DFT results

- clean Si(001)-2×1, band of the umbrella of CH3 bonded to Si (one mode per cell) at the reacting site after the step SiH3CH3(g) → SiH2CH3* + H* (at the two atoms of one dimer (bare Si and bare Si)), 2.4 nm² cell: r2SCAN+rVV10 (remark: not checked against measurements; the product may have lower forms) infrared band strength per cell for out-of-plane polarisation 1.6 km/mol
- low-cristobalite SiO2(101) (single-silanol coverage: 4.9 nm⁻²), band of the Si-O stretch of O bonded to Hf and Si (mixed with the Hf-O stretch of O bonded to Hf and Si; motion of the slab's own bonds; one mode per cell) at the reacting site after the step O-HfCl3* + glycol → O-HfCl2(OCH2CH2OH)* + HCl (earlier: HfCl4 binds at O-H and loses Cl as HCl), 1.6 nm² per periodic cell: r2SCAN+rVV10 (remark: not checked against measurements; the product may have lower forms) infrared band strength per cell for out-of-plane polarisation 290 km/mol